Calculated properties

Cu<sub>2</sub>Ga<sub>2</sub>LaMg(10-10) surface (P-3m1), 11.0 Å thick film / DFT-r2SCAN / work function φ: 4.27 eV
Cr<sub>2</sub>ScTe<sub>4</sub>(001) surface (C2/m), 18.4 Å thick film / rev-vdW-DF2 / work function φ: 5.09 eV
RuP3 (P-1), (001) surface, 3.6 Å film / DFT-r2SCAN / work function φ: 5.18 eV
HfPd<sub>4</sub>Zn<sub>5</sub>(101) surface (P4/mmm), 6.0 Å thick film / WC / work function φ: 4.01 eV
Mg<sub>2</sub>SiZn(010) surface (Amm2), 5.8 Å thick film / DFT-PBEsol / work function φ: 4.11 eV
CoPdSb<sub>2</sub>(10-10) surface (P-3m1), 10.3 Å thick film / DFT-PBEsol / work function φ: 4.65 eV
InNi<sub>2</sub>Pu<sub>2</sub>(100) surface (P4/mbm), 3.5 Å thick film / DFT-HSE06 (remark: not the ground state) / work function φ: 2.68 eV
CaF<sub>6</sub>In(001) surface (Fm-3m), 8.6 Å thick film / DFT-PBEsol / work function φ: 9.79 eV
BiIrTh, (110) film, t ≈ 7 Å, outermost Th atoms replaced with Sc / DFT-r2SCAN / work function φ: 4.00 eV
Pd<sub>2</sub>SiYb, (010) film, approximately 10 Å thick / DFT-PBEsol / work function φ: 3.98 eV
La4RuIr (Cmmm), (100) surface, 9.4 Å film / r2SCAN+SOC / work function φ: 2.56 eV
MoNb<sub>2</sub>V(110) surface (F-43m), 4.5 Å thick film / WC / work function φ: 4.03 eV
C<sub>6</sub>Nb<sub>5</sub>Ti(010) surface (C2/m), 9.4 Å thick film / DFT-HSE06 / work function φ: 3.81 eV
Pt3Ni, (100) film, about 8 Å thick, with W for the outermost Ni / HISS (remark: doubtful: a missing or small moment may come from starting with too little spin, or none) / work function φ: 5.49 eV
GeNi<sub>3</sub>PdSi(11-20) surface (P3m1), 7.9 Å thick film / vdW-DF-cx / work function φ: 5.05 eV
CeAgGe, (11-20) film, about 9 Å thick, with Gd for the outermost Ce / DFT-PBEsol / work function φ: 3.87 eV